[r2SCAN+rVV10] OH-terminated α-cristobalite SiO2(101) with 4.9 single Si-OH groups per nm², band of the Ru-O stretch of O bonded to C and Ru (mixed with the skeletal bend at Ru bonded to four O; one mode per cell) at the reacting site after the step O-Ru(C5H5)* + HCOOH → O-Ru(O2CH)* + CpH (earlier: RuCp2 binds at O-H and loses Cp as CpH), in-plane cell area of 1.6 nm² (remark: the product may have lower forms): mean length of the stretching bonds = 2.059 Å, Cartesian force constant between the bond's two atoms (along the bond) = 6.6 eV/Å²